Computed values

crystal	space group	system	theory	remark	electron effective mass m* [m₀]
Mg₄RbP₃	R3̄m	-	r2SCAN	-	0.36
AuCsSe₂	P4/mbm	at 1 GPa	AK13	-	0.83
rhombohedral AlBiO₃	-	-	vdW-DF-C09	-	0.41
Pb2H6Zn	P21/c	-	HSE06	-	0.31
CuScSe₂	R3̄m	-	GLLB-SC	doubtful	0.75
IrSc₃O₆	R3̄	-	r2SCAN	doubtful	2.52
W₂ZrSe₈	P3̄m1	-	GFN1-xTB (tight binding)	-	1.69
InAlPSb	Pm	-	r2SCAN	-	0.15